crystal	symmetry	method	remark	total magnetic moment per atom [μ_B/atom]
cubic MnZn2	Fd-3m	r2SCAN meta-GGA	-	0.00
monoclinic Cs3K2Co2F12	Pm	r2SCAN+U	the magnetic order is undecided	0.05
tetragonal Sm2Pd2Cd	P4/mbm	r2SCAN meta-GGA	4f moments left out	0.00
HgPt3S4	P2/m	r2SCAN meta-GGA	-	0.00